DFT results

| Crystal | Space group | System | Theory | Result |
|---|---|---|---|---|
| Ca₃Ag₂Zn | #123 | - | r²SCAN | density of states within about 0.2 eV of the Fermi level 0.726 states/eV per atom |
| Mn₃FePdNi₅ | #25 | - | GGA-PBEsol | density 8.852 g/cm³; mean distance to the nearest neighbour 2.478 Å; lattice constant a 2.637 Å; lattice constant b 3.351 Å; lattice constant c 13.18 Å; mean distance from Fe to its 12 nearest neighbours 2.522 Å |
| Co2ZnGe | P4/mmm | Ni substituting for Co, 1 in 16 | r²SCAN | spin polarisation near the Fermi level 5.37 %; net spin moment of the cell 8.721 μB; largest spin moment on one atom 0.826 μB |
| IrNiSi | #216 | (1 1 0) surface, 3.8-Å-thick slab | HSE06 | calculated band gap 0.00 eV |